crystal; symmetry; system; method; remark; result
D022 TiAl3; I4/mmm; -1.6% uniaxial strain along [110]; PET-OMat-S (machine-learned potential); -; "energy relative to the unstrained cell 3.088 meV/atom; uniaxial stress, positive in tension -4.040 GPa"
InGa3Al2N6; Cm; +1.5% biaxial strain in the (001) plane; SevenNet-0 (machine-learned potential); -; "energy relative to the unstrained cell 6.022 meV/atom; mean in-plane stress, positive in tension 5.239 GPa"
ScGaAl2N4; P3m1; +1.5% biaxial strain in the (0001) plane; PBEsol; -; "energy relative to the unstrained cell 5.305 meV/atom; mean in-plane stress, positive in tension 4.890 GPa"
AlGaAsSb; P3m1, no. 156; -1% equibiaxial strain in (0001); PBEsol; -; "energy relative to the unstrained cell 2.442 meV/atom; mean in-plane stress, positive in tension -1.460 GPa"
Zr2GeSiO8; I-4, no. 82; -3% equibiaxial strain in (001); rigid-ion Morse (force field); -; "energy relative to the unstrained cell 37.91 meV/atom; mean in-plane stress, positive in tension -20.61 GPa"
orthorhombic ZnGeN2; Pna21; -1% biaxial strain in the (100) plane; PET-OMat-S (machine-learned potential); -; "energy relative to the unstrained cell 2.516 meV/atom; mean in-plane stress, positive in tension -3.444 GPa"
Ga5CoTi; P4/mmm, no. 123; +2% strain along the [001] axis, no transverse cell relaxation; PET-OMAD-S (machine-learned potential); -; "energy relative to the unstrained cell 2.713 meV/atom; uniaxial stress, positive in tension 2.807 GPa"
SnS; Pnma, no. 62; uniaxially strained by +2% along [001]; PBEsol; -; "energy relative to the unstrained cell 0.618 meV/atom; uniaxial stress, positive in tension 0.450 GPa"
cubic perovskite CsCaCl3; Pm-3m; -3% biaxial strain in the (110) plane; r²SCAN+rVV10; -; "energy relative to the unstrained cell 10.53 meV/atom; mean in-plane stress, positive in tension -1.914 GPa"
Zn3Cd4MgO8; Pm, no. 6; uniaxially strained by +2.4% along [001]; SevenNet-0 (machine-learned potential); -; "energy relative to the unstrained cell 2.033 meV/atom; uniaxial stress, positive in tension 1.923 GPa"
Ag3Co; P-6m2, no. 187; +1% equibiaxial strain in (0001); PBE; doubtful; energy relative to the unstrained cell 1.807 meV/atom
In5AlN6; P3m1; +1.5% biaxial strain in the (0001) plane, other dimensions held; PET-MAD-S 1.6 (machine-learned potential); -; "energy relative to the unstrained cell 6.816 meV/atom; mean in-plane stress, positive in tension 4.816 GPa"
AgCuAl3; P2/m; +1% uniaxial strain along [100]; PET-OMat-S (machine-learned potential); -; "energy relative to the unstrained cell 0.389 meV/atom; uniaxial stress, positive in tension 0.768 GPa"
Nb2EuO6; P4/mmm, no. 123; +2% strain along the [001] axis, no transverse cell relaxation; SevenNet-0 (machine-learned potential); -; "energy relative to the unstrained cell 5.502 meV/atom; uniaxial stress, positive in tension 5.924 GPa"
GeSiO4; P2_1/c, no. 14; uniaxially strained by -1.5% along [001]; PET-OMAD-S (machine-learned potential); -; "energy relative to the unstrained cell 1.973 meV/atom; uniaxial stress, positive in tension -4.962 GPa"
L12 Fe3Pt; Pm-3m; -2.4% biaxial strain in the (001) plane; MEAM (force field); -; "energy relative to the unstrained cell 7.863 meV/atom; mean in-plane stress, positive in tension -4.529 GPa"
Al2NP; P3m1, no. 156; (0001) biaxial strain, ε∥ = +1%, ε⊥ = 0; SevenNet-l3i5 (machine-learned potential); -; "energy relative to the unstrained cell 2.160 meV/atom; mean in-plane stress, positive in tension 2.284 GPa"
α-AlLiO2; -; uniaxially strained by -1.5% along [0001]; RPBE; -; "energy relative to the unstrained cell 1.462 meV/atom; uniaxial stress, positive in tension -3.692 GPa"
Rb4KNaAu2O2; P4/mmm; -3% biaxial strain in the (001) plane; PBEsol; -; "energy relative to the unstrained cell 8.676 meV/atom; mean in-plane stress, positive in tension -1.589 GPa"
TiZrHf2O8; P-42m, no. 111; +1.2% equibiaxial strain in (001); PW91; -; "energy relative to the unstrained cell 3.941 meV/atom; mean in-plane stress, positive in tension 4.652 GPa"
Na3As-type Rb3Sb; -; +1.2% equibiaxial strain in (0001); CHGNet 0.3.0 (machine-learned potential); -; "energy relative to the unstrained cell 1.222 meV/atom; mean in-plane stress, positive in tension 0.312 GPa"
Ni3PtGeSi3; Pm, no. 6; (001) biaxial strain, ε∥ = +2.4%, ε⊥ = 0; MACE-MPA-0 (machine-learned potential); -; "energy relative to the unstrained cell 15.92 meV/atom; mean in-plane stress, positive in tension 7.461 GPa"
SnSSe; -; isolated sheet, both in-plane lattice constants changed by +2.4%; MACE-MPA-0 (machine-learned potential); -; "energy relative to the unstrained cell 11.14 meV/atom; mean in-plane stress, positive in tension 1.693 N/m"
GaPb2SbO6; P4/mmm, no. 123; +2% equibiaxial strain in (100); PET-OMAD-S (machine-learned potential); -; "energy relative to the unstrained cell 8.500 meV/atom; mean in-plane stress, positive in tension 5.196 GPa"